1. Sn4Se3Te (R-3m), -0.75% biaxial strain in the (0001) plane: HISS energy relative to the unstrained structure 0.782 meV atom⁻¹, avg. in-plane stress (+ = tension) -0.526 GPa